Calculated properties

The reaction Ge2H6 → GeH2(GeH3)* + H* (opening one of the surface's Si-Si bonds) on H-terminated Si(110) (one H per top-layer Si atom) (slab cell with a surface area of 1.25 nm²) was studied in r2SCAN+rVV10 (remark: other bonds change too), where its length of the Ge-Si bond created by the reaction, measured in the product equals 2.39 angstrom and its length of the H-Si bond created by the reaction, measured in the product equals 1.49 angstrom.